Simulation summary

According to r2SCAN, NiAs-type MgSe (P63/mmc) has a r2SCAN electronic dielectric constant of 5.82. Experimentally, MgSe (rock salt, Fm-3m) has an electronic permittivity of 5.9.

According to r2SCAN, LaVN3 (P1, #1) has a r2SCAN electronic dielectric constant of 10.38.

According to r2SCAN, In2O(PO4) (P-1) has a r2SCAN electronic dielectric constant of 3.96.

According to r2SCAN, ordered Bi2Te1.5S1.5 (R3m, #160) has a r2SCAN electronic dielectric constant of 19.30.

At the r2SCAN level, Ag2ZnSiS4 (Pc) shows a r2SCAN electronic dielectric constant of 5.81.

According to r2SCAN, ZnSb2O6 (P42/mnm) has a r2SCAN electronic dielectric constant of 4.15.

According to r2SCAN, CuAl3As2Se2 (P-4m2) has a r2SCAN electronic dielectric constant of 7.58.

At the r2SCAN level, K2Zr2O5 (Pnna, #52) shows a r2SCAN electronic dielectric constant of 3.60.

According to r2SCAN, InSiTe3 (R-3, #148) has a r2SCAN electronic dielectric constant of 10.85.

According to r2SCAN, geikielite (MgTiO3) (R-3) has a r2SCAN electronic dielectric constant of 4.38.

According to r2SCAN, CuHg2AlS4 (I-4, #82) has a r2SCAN electronic dielectric constant of 8.45.

At the r2SCAN level, BaLu2O4 (Cmcm) shows a r2SCAN electronic dielectric constant of 4.10.

At the r2SCAN level, Hg3GeO4 (P1, #1) shows a r2SCAN electronic dielectric constant of 5.25.

According to r2SCAN, SrCu2O2 (I4_1/amd, #141) has a r2SCAN electronic dielectric constant of 5.56.

At the r2SCAN level, AcBN2 (P-1, #2) shows a r2SCAN electronic dielectric constant of 5.77.

At the r2SCAN level, ordered Mg0.5Cd0.5SnP2 (I-4, #82) shows a r2SCAN electronic dielectric constant of 9.22.